DFT results

Compound	Symmetry	Method	Atomic volume [Å³/atom]
Hg3NCl3	Pm	DFT-HSE06	25.6